Compound  Space group  Case  Theory  Remark  Formation energy [eV]
monoclinic La3Cu4Zn7  C2/m, monoclinic  neutral vacancy on the Cu sublattice (9-fold site), 28-atom cell, from the pure elements  r2SCAN+SOC  doubtful: it includes the strain energy of another functional's geometry  0.62
Rb3KCu2P2  Pm  neutral Rb vacancy (site 2 of 3), 32-atom cell, from the pure elements  DFT (PBEsol)  -  0.94
tetragonal La2Pd2Bi  P4/mbm, tetragonal  neutral vacancy on the La sublattice, 30-atom cell, from the pure elements  r2SCAN+SOC  doubtful: it includes the strain energy of another functional's geometry  3.31
CdZnGeO4  Cm  neutral Ge vacancy (6-fold site), 28-atom cell, from the pure elements  r2SCAN+rVV10  -  10.57
monoclinic Ga4Al2PAs5  Pm, monoclinic  neutral Cu interstitial, 24-atom cell, from the pure elements  DFT (PBEsol)  -  1.79
W2Mo2GeSi7  P4mm  neutral W vacancy (next to 4 Ge and 6 Si), 48-atom cell, from the pure elements  hybrid DFT (HSE06)  doubtful: it includes the strain energy of another functional's geometry  3.49
hexagonal SrMgCu2  P6_3/mmc, hexagonal  neutral Cu-on-Mg antisite defect, 32-atom cell, from the pure elements  PET-OMat-S (machine-learned potential)  -  0.17
orthorhombic Si4GeSn3  Cmm2, orthorhombic  neutral vacancy on the Si sublattice (next to 1 Ge, 2 Si and 1 Sn), 32-atom cell, from the pure elements  hybrid DFT (HSE06)  doubtful: it includes the strain energy of another functional's geometry  1.74
monoclinic Hf3NbV8  Cm, monoclinic  neutral vacancy on the Hf sublattice (next to 3 Hf, 1 Nb and 12 V), 36-atom cell, from the pure elements  MACE-MPA-0 (machine-learned potential)  -  3.53
Ga3AlSb4  C2221  neutral Ga vacancy (site 1 of 2), 32-atom cell, from the pure elements  DFT (PBEsol)  doubtful  2.25
orthorhombic MgRh3B  Amm2, orthorhombic  neutral vacancy on the Mg sublattice, 30-atom cell, from the pure elements  WC  doubtful: it includes the strain energy of another functional's geometry  2.53
monoclinic Pd3Ni5Ge4  Pm, monoclinic  neutral C interstitial, 24-atom cell, from the pure elements  MACE-MPA-0 (machine-learned potential)  -  2.23
monoclinic SrCa2YSe4  P2/m, monoclinic  neutral vacancy on the Sr sublattice, 32-atom cell, from the pure elements  DFT (PBEsol)  -  2.11
rhombohedral Y2Ru3Cu  R-3m, rhombohedral  neutral vacancy on the Ru sublattice, 24-atom cell, from the pure elements  r2SCAN-L  doubtful: it includes the strain energy of another functional's geometry  1.43
HfTaVC2  R3m  neutral Ta-on-Hf antisite, 35-atom cell, from the pure elements  MACE-MPA-0 (machine-learned potential)  -  -0.39
cubic RuPd7  Fm-3m, cubic  neutral O interstitial, 32-atom cell, Ru-rich  MACE-MPA-0 (machine-learned potential)  -  0.70